[non-SCC DFTB (tight binding)] fluorite SiO2: energy relative to the rutile structure = 1432 meV/atom
[BLYP] rutile SnO2, Pnnm before geometry optimization: energy relative to the rutile structure = 0.000 meV/atom
[revPBE+D3(BJ)] GeO2 (Fm-3m): energy relative to the rutile structure = 652.7 meV/atom